Computed values

We ran r2SCAN meta-GGA on MnIF7 [C2/m] and found that its maximum magnetic moment on an individual atom is 4.03 μB, its μ_0M is 0.00 T and its energy of the lowest non-ferromagnetic order relative to the ferromagnetic state is -15 meV per magnetic atom.
We ran r2SCAN+U on cobalt(III) oxyfluoride [Pnma] and found that its maximum magnetic moment on an individual atom is 2.83 μB, its μ_0M is 0.00 T and its energy of the lowest non-ferromagnetic order relative to the ferromagnetic state is -257.8 meV per magnetic atom.
When Ca3Mn2FeGe3 [Pmmn] is calculated with r2SCAN meta-GGA, the maximum magnetic moment on an individual atom is 3.84 μB, the μ_0M is 0.00 T, the magnitude of the spin polarization at the Fermi level is 0.0 % and the energy of the lowest non-ferromagnetic order relative to the ferromagnetic state is -190.6 meV per magnetic atom.
When quaternary Heusler CoFeTiSb is calculated with r2SCAN meta-GGA, the maximum magnetic moment on an individual atom is 1.51 μB, the μ_0M is 0.42 T, the magnitude of the spin polarization at the Fermi level is 99 % and the energy of the lowest non-ferromagnetic order relative to the ferromagnetic state is 95 meV per magnetic atom.
We ran r2SCAN+U on Fe3CuLu4O12 [P-1] and found that its maximum magnetic moment on an individual atom is 3.93 μB, its μ_0M is 0.16 T and its energy of the lowest non-ferromagnetic order relative to the ferromagnetic state is -93 meV per magnetic atom.
We ran r2SCAN+U on Fe2Nd5O12 [C2] (remark: 4f moments left out; the magnetic order is undecided) and found that its maximum magnetic moment on an individual atom is 3.29 μB, its μ_0M is 0.30 T and its energy of the lowest non-ferromagnetic order relative to the ferromagnetic state is 0.0 meV per magnetic atom.
When Pr2NiO4 [P42/ncm] is calculated with r2SCAN+U (remark: 4f moments left out), the maximum magnetic moment on an individual atom is 1.61 μB, the μ_0M is 0.00 T and the energy of the lowest non-ferromagnetic order relative to the ferromagnetic state is -121 meV per magnetic atom.
We ran r2SCAN meta-GGA on OsRuBaO6 [P312] and found that its maximum magnetic moment on an individual atom is 1.28 μB and its μ_0M is 0.00 T.
We ran r2SCAN meta-GGA on Mn2Rb3P2F [I4/mmm] and found that its maximum magnetic moment on an individual atom is 3.87 μB, its μ_0M is 0.00 T and its energy of the lowest non-ferromagnetic order relative to the ferromagnetic state is -453 meV per magnetic atom.
We ran r2SCAN+rVV10 on La4IrBr5 [C2/m] (remark: the magnetic order is undecided) and found that its maximum magnetic moment on an individual atom is 0.11 μB, its μ_0M is 0.05 T and its magnitude of the spin polarization at the Fermi level is 25 %.
When V4O5 [I4/m] is calculated with r2SCAN meta-GGA, the maximum magnetic moment on an individual atom is 1.69 μB, the μ_0M is 0.00 T and the energy of the lowest non-ferromagnetic order relative to the ferromagnetic state is -282 meV per magnetic atom.
We ran r2SCAN+rVV10 on iron(III) hydroxide [R-3] and found that its maximum magnetic moment on an individual atom is 3.91 μB, its μ_0M is 0.00 T and its energy of the lowest non-ferromagnetic order relative to the ferromagnetic state is -205 meV per magnetic atom.